The band of the antisymmetric N-H stretch of NH2 bonded to Si (one mode per cell) at the reacting site after the step NH3(g) → NH2* + H* (at two bonded surface atoms (bare Si and bare Si)) on otherwise H-covered Si(110) (1.3 nm² cell) was studied in r2SCAN+rVV10 (remark: the product may have lower forms), where its harmonic wavenumber equals 3592 cm-1, its anharmonic wavenumber (Morse estimate) equals 3432 cm-1 and its harmonic wavenumber with D in place of H equals 2648 cm-1.